Computed values

Fm-3m LiH(100) on F-43m ZnS(110) | r²SCAN+rVV10 with HSE06 band edges | valence offset (film less substrate): -0.17 eV | conduction offset (film less substrate): 0.39 eV